{"compound": "MgBi2", "space_group": "Cmcm", "method": "GGA-PBEsol", "atomic volume [Å^3/atom]": 27.4}